Compound  Symmetry  Functional  Result  observed
gamma-PdCl2  -  HSE06+D3  calculated smallest direct gap 2.50 eV; ρ_calc 4.56 g cm⁻³; signed distance to the hull of all other phases (positive above) -210 meV atom⁻¹  PdCl2 (orthorhombic, Pnnm): density = 4 g/cm³ (291 K)
CrTeBr  P3m1  r²SCAN+rVV10  E_f -0.7 eV atom⁻¹  -
TlBrO3  R3m  HSE06  calculated electronic band gap 4.5 eV  -
Na2GaAlTe4  I-42m  r²SCAN+rVV10  calculated electronic band gap 1.0 eV  -